r²SCAN+rVV10 gives the short-circuited IrO2(100)/Pca2_1-Hf0.5Zr0.5O2(001)/IrO2(100) heterostructure with each electrode terminated by its O plane (8 cation planes thick, ordered alloy, rutile IrO2 strained to fit the film, abrupt single-domain model, polarization counted from cubic fluorite, with 1 O added for each outermost cation at its top interface, polarized away from the top interface, at the interface that the polarization points toward) (remark: not checked against measurements; the film became distorted at an interface; the film reconstructed here) a N_contacts/A for O(film)–Ir(electrode) of 7.6 per nm², a d_min(O_film–Ir_electrode) of 1.90 angstrom, an average length of interfacial contacts between O atoms of the film and Ir atoms of the electrode of 2.01 angstrom, a N_contacts/A for Hf(film)–O(electrode) of 5.0 per nm², a d_min(Hf_film–O_electrode) of 2.04 angstrom and an average length of interfacial contacts between Hf atoms of the film and O atoms of the electrode of 2.13 angstrom. r²SCAN+rVV10 gives a short-circuited asymmetric capacitor of tetragonal BaTiO3 (001) (P4mm) on SrRuO3(001) with SrO termination, topped by Ir(001) (17 cation planes thick, ending in TiO2, cubic perovskite SrRuO3 and fcc Ir strained to fit the film, abrupt single-domain model, polarized away from the top interface, at the interface that the polarization points away from) (remark: not checked against measurements) a N_contacts/A for O(film)–Ir(electrode) of 12.7 per nm², a d_min(O_film–Ir_electrode) of 2.05 angstrom, an average length of interfacial contacts between O atoms of the film and Ir atoms of the electrode of 2.05 angstrom, a N_contacts/A for Ti(film)–Ir(electrode) of 25.4 per nm², a d_min(Ti_film–Ir_electrode) of 2.87 angstrom and an average length of interfacial contacts between Ti atoms of the film and Ir atoms of the electrode of 2.87 angstrom. r²SCAN+rVV10 predicts that a short-circuited Ir(111)/Hf0.5Zr0.5O2(111)/Ir(111) capacitor with the film in the ferroelectric Pca2_1 phase (6 cation planes thick, ordered alloy, fcc Ir strained to fit the film, abrupt single-domain model, polarization counted from cubic fluorite, with 1/2 O removed for each outermost cation at its top interface, polarized toward the top interface, at the interface that the polarization points toward) (remark: not checked against measurements) has a N_contacts/A for O(film)–Ir(electrode) of 2.2 per nm², a d_min(O_film–Ir_electrode) of 2.18 angstrom, an average length of interfacial contacts between O atoms of the film and Ir atoms of the electrode of 2.18 angstrom, a N_contacts/A for Hf(film)–Ir(electrode) of 19.9 per nm², a d_min(Hf_film–Ir_electrode) of 2.60 angstrom and an average length of interfacial contacts between Hf atoms of the film and Ir atoms of the electrode of 3.23 angstrom.